According to PBEsol, AgLiSe in Cmme has a bulk modulus K of 35 GPa. According to PBEsol, Sr2SeH2 in P-3m1 has a bulk modulus K of 40 GPa. According to PET-OMat-S (machine-learned potential), ZnBiS2I in C2/m has a bulk modulus K of 23 GPa. According to r2SCAN, GdTeSe2O in P4/nmm has a bulk modulus K of 67 GPa. According to PET-OMat-S (machine-learned potential), V2C in P-31m has a bulk modulus K of 238 GPa. At the PBEsol level, W2CuCoP4 in P-3m1 shows a bulk modulus K of 202 GPa. At the MACE-MPA-0 (machine-learned potential) level, W3Ta2Nb in P2/m shows a bulk modulus K of 292 GPa. According to SevenNet-l3i5+D3(BJ) (machine-learned potential), CdGeTeO6 in P312 has a bulk modulus K of 119 GPa. According to LDA, Li2K2SeS in Imma has a bulk modulus K of 33 GPa. At the PET-OMat-S (machine-learned potential) level, TaTi3Sb2P2 in P3m1 shows a bulk modulus K of 119 GPa. According to LDA, CoKTe2 in R3m has a bulk modulus K of 50 GPa. At the optB88-vdW level, Hf2RuPd in Fm-3m shows a bulk modulus K of 181 GPa. At the PET-MAD-S 1.6 (machine-learned potential) level, SnTaSi2CGe3 in Cm shows a bulk modulus K of 78 GPa. According to PBEsol, Ga6CdZn2Hf3 in C2/m has a bulk modulus K of 112 GPa. At the PET-MAD-S 1.6 (machine-learned potential) level, Sc2CsRbTe4 in P-6m2 shows a bulk modulus K of 32 GPa. At the PBEsol level, Bi4Rh4TiHf3 in P-43m shows a bulk modulus K of 140 GPa. At the PBEsol level, PbSrF4 in R-3m shows a bulk modulus K of 75 GPa. At the PBEsol level, Al2Ga4As5Sb in P3m1 shows a bulk modulus K of 64 GPa. At the HSE06 level, Ru2LaSi2N in I4/mmm shows a bulk modulus K of 189 GPa. According to PET-MAD-S 1.6 (machine-learned potential), Zn4AuZr in P6/mmm has a bulk modulus K of 110 GPa. According to HSE06, NiCuP2 in P-3m1 has a bulk modulus K of 133 GPa. According to GFN1-xTB (tight binding), Ga5P3AsSb in R3m has a bulk modulus K of 63 GPa. At the HSE06 level, Pt2BaAs in I-42d shows a bulk modulus K of 76 GPa. According to PBEsol, TaW3 in Pmm2 has a bulk modulus K of 286 GPa. At the PBEsol+D3 level, Sr2LiNSe in P4/mmm shows a bulk modulus K of 59 GPa. At the HISS+SOC level, Al4GeSb2Te in I-42m shows a bulk modulus K of 59 GPa. At the SevenNet-l3i5 (machine-learned potential) level, Co2ZnGe2 in P-3m1 shows a bulk modulus K of 131 GPa. According to PET-OMAD-S (machine-learned potential), SrIrPdGa2 in I-4m2 has a bulk modulus K of 85 GPa. According to PET-MAD-S 1.6 (machine-learned potential), InSc2YN in P4/mmm has a bulk modulus K of 86 GPa. According to rVV10, Ge2TeSe3 in P-3m1 has a bulk modulus K of 54 GPa. At the PBEsol level, SnSi5Ge4 in Imm2 shows a bulk modulus K of 76 GPa. According to PET-OMat-S (machine-learned potential), ZnMg2Si in Amm2 has a bulk modulus K of 56 GPa.